Computed values

PET-OMAD-S (machine-learned potential) gives hexagonal Al₄B₄N₄As₃P [P6̄m2, hexagonal] (remark: doubtful: it includes the strain energy of another functional's geometry) an excess enthalpy over a mechanical mixture of P6̄m2 AlBNAs and P6̄m2 AlBNP of -3.777 meV atom⁻¹.

r²SCAN+rVV10 gives orthorhombic Al₂B₂N₂AsP [Pmm2, orthorhombic] (remark: doubtful: it includes the strain energy of another functional's geometry) an excess enthalpy over a mechanical mixture of P6̄m2 AlBNAs and P6̄m2 AlBNP of -4.455 meV atom⁻¹.

LDA predicts that Al4B4N4AsP3 [P-6m2] has an excess enthalpy over a mechanical mixture of P6̄m2 AlBNAs and P6̄m2 AlBNP of -3.406 meV atom⁻¹.